With r2SCAN, we obtain for As2 Cu1 O6 [P42/mnm] an As–O nearest-neighbor distance of 1.83 Å and a Cu–O nearest-neighbor distance of 1.96 Å.
Calculations on Ir1 Mn1 Rh2 [P4/mmm] with r2SCAN yield a Mn–Ir nearest-neighbor distance of 2.68 Å and a shortest Rh–Rh distance of 2.68 Å.
Calculations on AuAlSe2 [C2] with r2SCAN+rVV10 yield an Al–Se nearest-neighbor distance of 2.42 Å and an Au–Se nearest-neighbor distance of 2.44 Å.
Calculations on Bi4 F13 K1 [I-4] with r2SCAN yield a Bi–F nearest-neighbor distance of 2.19 Å and a K–F nearest-neighbor distance of 2.56 Å.
Calculations on Ac1 Rb2 Se4 U1 [P2/m] with r2SCAN+rVV10 yield a U–Se nearest-neighbor distance of 2.99 Å, an Ac–Se nearest-neighbor distance of 3.10 Å and a Rb–Se nearest-neighbor distance of 3.42 Å.
Calculations on Na5UO6 [C2/m] with r2SCAN yield a U–O nearest-neighbor distance of 2.04 Å and a Na–O nearest-neighbor distance of 2.33 Å.
Calculations on Fe1 Ga2 Ru4 Zn1 [P4/mmm] with r2SCAN yield a Fe–Ru nearest-neighbor distance of 2.57 Å, a Ru–Ga nearest-neighbor distance of 2.57 Å and a Ru–Zn nearest-neighbor distance of 2.60 Å.
Calculations on SnSb4O12 [I4/mmm] with r2SCAN yield a Sb–O nearest-neighbor distance of 1.93 Å and a Sn–O nearest-neighbor distance of 2.23 Å.